DFT results

| Crystal | System | Theory | Remark | Result |
|---|---|---|---|---|
| Ge(001)-2×1, otherwise covered with H, at +1.5% in-plane strain | reaction Cl* + H* → HCl(g) (recombinative desorption; both atoms leave one Ge atom) with both atoms from the first of two neighbouring top atoms that aren't dimerised (GeH-Cl and GeH-H), 2.64 nm² cell | HSE06-D3(BJ)//r2SCAN+rVV10 | r2SCAN+rVV10 missed its lab check on barriers | activation energy barrier (Ea) 2.02 eV; backward barrier from the adsorbed products 0.75 eV |
| otherwise H-saturated Si(001)(2×1) | reaction GeH4(g) → GeH3* + H* (dissociative adsorption) at the two atoms of one dimer (bare Si and bare Si), 2.36 nm² cell | HSE06-D3(BJ)//r2SCAN+rVV10 with a ωB97M-V cluster correction | r2SCAN+rVV10 missed its lab check on barriers | transition-state energy relative to the adsorbed state 0.41 eV; saddle-point energy relative to the separated reactants 0.03 eV; backward reaction barrier 2.60 eV; overall reaction barrier, maximum energy rise from any state to a subsequent state 0.41 eV |
| clean Si(001)-2x1, Sb top layer | reaction In (adatom) + Sb (top layer) → In (top layer) + Sb (adatom) (an adatom's exchange into the top layer), 2.36 nm² cell | HSE06-D3(BJ)//r2SCAN+rVV10 | not checked against measurements; its electronic state is in doubt | activation energy barrier (Ea) 1.30 eV; barrier for the back reaction out of an intermediate 0.50 eV |
| hydroxylated (-111) surface of monoclinic HfO2 with terminal and bridging OH coverages of 2.3 and 2.3 nm⁻², respectively | reaction O-H* + HfCl4 → O-HfCl3* + HCl, 1.31 nm² cell | optB88-vdW//r2SCAN+rVV10 | r2SCAN+rVV10 missed its lab check on barriers; the saddle may be that of another motion | ΔE‡ (from the adsorbed state) 0.50 eV; ETS − E(separated reactants) -2.17 eV; largest barrier from any local minimum along the path 0.54 eV |
| bare Mo(110) | etch step NF3(g) → F (on 3 Mo) + NF2 (on 1 Mo) (NF3 breaking its N-F bond), 1.12 nm² cell | rev-vdW-DF2//r2SCAN+rVV10 | not checked against measurements | ΔE‡ relative to the adsorbed state -0.03 eV; transition-state energy vs. reactants at infinite separation -0.43 eV; backward reaction barrier 3.70 eV; overall activation energy, taken as the largest climb from any state to a later one 0.00 eV |
| hydroxylated wurtzite ZnO(0001) surface with a bridging OH density of 5.6 nm⁻² | reaction O-H* + In(NMe2)3 → O-In(NMe2)2* + HNMe2 (first ligand exchange), 1.08 nm² cell | r2SCAN+rVV10 | this method missed its lab check on barriers; the polar slab has an unscreened field | transition-state energy relative to the adsorbed state 0.59 eV; saddle-point energy relative to the separated reactants -2.65 eV; backward barrier from the adsorbed products 0.41 eV; overall reaction barrier, maximum energy rise from any state to a subsequent state, including product desorption 0.83 eV |
| OH-terminated disordered RuO2 layer on Ru(0001) at 3.8 OH/nm², modelling native ruthenium oxide | reaction Hf(NMe2)4 → C8H23HfN4* + H* (by C-H scission; Hf(NMe2)4 = tetrakis(dimethylamido)hafnium), 1.57 nm² cell | r2SCAN+rVV10 | this method missed its lab check on barriers; a structure isn't fully relaxed; includes a change of the surface's moments; includes a rearrangement of the surface; one patch of a glass that a learned potential made | ΔE‡ (from the adsorbed state) 1.02 eV |
| amorphous Si2N2O | reaction Si-O + NH3 → Si-NH2 + H-O of one molecule with one Si-O bond, at the bond with the lowest transition state found | r2SCAN on r2SCAN+rVV10 geometries | barely checked against measurements; a learned potential made the glass; probably about 0.2 eV too low, to judge by coupled cluster on molecules; the attacked bond doesn't fully break | reaction barrier measured from the molecule's most stable state beside the bond 1.28 eV |
| clean (0001) facet of Ru | reaction C5H9O2* → C4H9* + CO2 at a full inhibitor layer of pivalic acid (bound by tBuCOOH → C5H9O2* + ½ H2; 3.8 per nm²), 1.57 nm² cell | r2SCAN+rVV10 | this method missed its lab check on layers' densities and losses; a higher saddle may lie on the way; other bonds change too | kinetic barrier 1.49 eV |
| H-covered Si(001)-2×1, strained by +1.5% in its plane | reaction Sn (second layer) + Si (top layer) → Sn (top layer) + Si (second layer) (direct exchange between the top two layers; the two bonded atoms swap places directly, with no adatom or vacancy to help), 2.44 nm² cell | rev-vdW-DF2//r2SCAN+rVV10 | not checked against measurements | activation energy barrier (Ea) 2.50 eV; backward reaction barrier 2.42 eV |
| a-SiO2 with a surface OH coverage of 4.1 per nm² | reaction OH* + MeSH → SMe* + H2O (MeSH = methanethiol), 1.45 nm² cell | rev-vdW-DF2//r2SCAN+rVV10 | r2SCAN+rVV10 missed its lab check on barriers; one patch of a glass that a learned potential made; the adsorbed and transition states count from slightly different forms of the surface; the reference surface relaxed to a lower form; the slab has a lower form | ΔE‡ (from the adsorbed state) 1.71 eV |
| H-terminated Si(001)-(2×1) | reaction SiH3CH3(g) + H* → SiH2CH3* + H2(g) (exchange with a surface group; the two bonds swap partners) at a surface Ge atom next to Ge, 2.36 nm² cell | HSE06-D3(BJ)//r2SCAN+rVV10 | not checked against measurements | transition-state energy above the adsorbed reactants 2.02 eV; relative energy of the TS (separated reactants = 0) 1.67 eV; backward activation energy from the adsorbed product complex 2.13 eV; effective barrier with desorption included (largest climb from any state to a later one along the reaction path) 2.02 eV |